Calculated properties

| Compound | Case | Theory | Remark | Change in adsorbate binding energy from the clean surface (positive = weakened, negative = strengthened) [eV] |
|---|---|---|---|---|
| adsorbed MoCl<sub>5</sub> on Mo(110) with preadsorbed O at 6.2 atoms/nm² | slab cell with a surface area of 1.12 nm² | optB88-vdW//rev-vdW-DF2 | the same calculation in rev-vdW-DF2 missed its lab check on clean surfaces; the layer rearranges into a higher form than its reference, and a lower one may exist; it may split as it lands; an adsorbed state may be short-lived | 1.02 |
| adsorbed Ru(CO)<sub>4</sub> on Ru(0001) with preadsorbed O at 7.9 atoms/nm² | slab cell with a surface area of 1.02 nm² | rev-vdW-DF2 | this method missed its lab check on clean surfaces; an adsorbed state may be short-lived; it may split as it lands | 1.44 |